Simulation summary

Calculations on an In vacancy with added 3 H near the interface of amorphous Al2O3 on amorphous In3GaZn2O8 (2.3 Å into the amorphous In3GaZn2O8 from interface 1) with HISS (remark: one site in one model; the defect moves or rebonds away from this site; not checked against measurements) yield an E<sub>b</sub> relative to 3 free H atoms (positive if bound), at fixed charge q = +1 of 12.91 eV and an E<sub>b</sub> relative to 3 free H atoms (positive if bound), E<sub>F</sub> at midgap of a-In<sub>3</sub>GaZn<sub>2</sub>O<sub>8</sub> of 13.64 eV.